| compound | system | functional | remark | log10 of the reaction probability per collision from the gas (300 °C, if the layer doesn't block it) |
|---|---|---|---|---|
| dissociation of adsorbed HCOOH into adsorbed COOH and H on N(CH3)2-precovered Mo(110) (2.7 N(CH3)2 per nm²) | surface cell area 1.12 nm² | harmonic transition-state theory on r2SCAN+rVV10//rev-vdW-DF2 | the same calculation in rev-vdW-DF2 missed its lab check on clean surfaces' barriers; any barrier to entering the layer is left out | 0.0 |
| HCOOH* → HCOO* + H* step on ruthenium(10-15) carrying 1.2 preadsorbed 1,3-cyclohexadiene (chd) molecules per nm² | 1.69 nm² cell, chd: 1,3-cyclohexadiene | harmonic transition-state theory on RPBE//rev-vdW-DF2 | any barrier to entering the layer is left out | -1.4 |
| the reaction Ir(CH2CHCH2)3* → Ir(CH2CHCH2)2(CH2CHCH)* + H* on Ir(111) precovered with 1.9 CH2CHCH2 per nm² | 1.61 nm² cell | harmonic transition-state theory on r2SCAN+rVV10//rev-vdW-DF2 | the same calculation in rev-vdW-DF2 missed its lab check on clean surfaces' barriers; any barrier to entering the layer is left out; may be too fast, as any rise to the separated fragments isn't counted | 0.0 |
| the reaction CH3CH2I* → CH3CHI* + H* on Rh(111) precovered with 2.5 Me-amd per nm² | 1.57 nm² cell, Me-amd: N,N'-dimethylacetamidinate | harmonic transition-state theory on rev-vdW-DF2 | this method missed its lab check on clean surfaces' barriers; the barrier may be too high, as the path starts above the reactants' lowest state; any barrier to entering the layer is left out | -4.6 |